Simulation summary

Within LDA, the (100) surface of TiVGe2Si2 (C2) (6.2 Å film) is found to have an electron work function of 4.51 eV.
The (001) surface of AgCuF4 (P21/c) (8.6 Å film) was studied in LDA, where its electron work function equals 7.47 eV.
Within LDA, MnSiSb2(11-20) (#156) (5.9-Å-thick slab) is found to have an electron work function of 4.69 eV.
A (001) film of AlN (about 10 Å thick, with B for the outermost Al) was studied in revPBE, where its electron work function equals 6.97 eV.
PtBi2(100) (#139) (6.8-Å-thick slab) was studied in PBE, where its electron work function equals 4.17 eV.
Within PBEsol, Cs2Pt3S2Se2(110) (#42) (11.2-Å-thick slab) is found to have an electron work function of 3.98 eV.
Within PBE+D3(BJ), a sheet of 2H-LaBr2 (P63/mmc) (2 layers) is found to have an electron work function of 4.04 eV.
A film, in (0001) orientation, of K (~8 Å thick, outermost K replaced by Rb) was studied in PBE+SOC, where its electron work function equals 2.26 eV.
A film, in (001) orientation, of Pd (ca. 10 Å thick) was studied in PBEsol, where its electron work function equals 5.21 eV.
Within r2SCAN, a film, in (111) orientation, of Ir2P (~10 Å thick, outermost Ir replaced by Ru) is found to have an electron work function of 4.67 eV.
Within LDA, the (10-10) surface of δ′-NbN (P63/mmc) (7.7 Å film) is found to have an electron work function of 3.32 eV. In the lab, NbN (phase not stated) shows a work function of 3.92 eV.
As_S (4-fold site) in a sheet of SrBiS2F (12.5% As doping) was studied in WC (remark: doubtful), where its electron work function equals 5.30 eV.
Ca2PtZn(010) (#38) (6.3-Å-thick slab) was studied in PBE, where its electron work function equals 3.31 eV.
A freestanding sheet of SnCuO2 (#99) (2-layer stack) was studied in PBE+D3(BJ), where its electron work function equals 5.17 eV.
A film, in (110) orientation, of ScNbGa2 (~8 Å thick, outermost Nb replaced by Ta) was studied in PBE, where its electron work function equals 3.75 eV.
YRu2P2(100) (#139) (4.0-Å-thick slab) was studied in AM05, where its electron work function equals 3.96 eV.